DFT-LDA run on Te₂Se [No. 186], +1% strain applied along the [11̄00] axis finished: calculated VBM–CBM gap = 0.4 eV
optB88-vdW run on Nb₃Co₂Cu [No. 164], +2% strain applied along the [112̄0] axis finished: D(E) averaged from about 0.2 eV below to about 0.2 eV above E_F = 0.917 states/eV per atom, strain-induced change in total energy = 3.392 meV atom⁻¹, σ_uniaxial (tensile > 0) = 3.635 GPa
rMS-RPBEl run on Tl₃SbS₃ [No. 8] (remark: doubtful: it includes the strain energy of another functional's geometry) finished: ΔE_f = 0.1 eV/atom
HISS run on Sr₂AlTaO₆ [No. 123] finished: calculated VBM–CBM gap = 3.3 eV
HSE06 hybrid DFT run on Rb₂TaNbO₆ [No. 8], cell parameters taken from K₂TaNbO₆ finished: calculated smallest direct gap = 3.534 eV
r2SCAN meta-GGA run on SnSi₂ [No. 119], at 4 GPa finished: volume change = -4.792 %
rSCAN run on TaVCo₂Sb₂ [No. 115] finished: calculated VBM–CBM gap = 0.0 eV
HSEsol run on MnCr₂Se₄ [No. 2] (remark: doubtful) finished: highest spin moment of any atom = 4.493 μ_B
r2SCAN meta-GGA run on NbPt₂ [No. 71], [100], [001] shear strain component = +1.5% finished: lowest zone-centre optic mode frequency (negative when imaginary) = 104.6 cm-1
r2SCAN meta-GGA run on Ca₃Ga₆BiSb₂ [No. 12] finished: D(E) averaged from about 0.4 eV below to about 0.4 eV above E_F = 0.381 states/eV per atom
DFT (PBEsol) run on K4SeS3 [P3m1] finished: one-third of the trace of the high-frequency dielectric tensor = 3.679, long-wavelength index of refraction (isotropic average) = 1.918
r²SCAN+SOC run on ZrSi₃CGe₃ [No. 160] finished: average volume per atom = 20 Å³ per atom
MS2 run on YGe₂ [No. 191] finished: D(E) averaged from about 0.2 eV below to about 0.2 eV above E_F = 0.458 states/eV per atom, average electron speed at the Fermi level = 7.090 10⁵ m/s
r²SCAN+SOC run on IrPtSn₄ [No. 123], (001) biaxial strain, ε = -1.6% finished: average volume per atom = 22 Å³ per atom
HISS run on ZnRh₂NiC [No. 123] finished: stiffness matrix element C33 = 392.8 GPa, stiffness matrix element C44 = 83.13 GPa, ν_H = 0.308, longitudinal wave speed c_L in a polycrystal = 6.360 km/s, transverse sound velocity v_t of the polycrystalline aggregate = 3.347 km/s, Θ_D (elastic) = 490.6 K
rVV10 run on ZrGe₃S₂Se₆ [No. 6] finished: average volume per atom = 24 Å³ per atom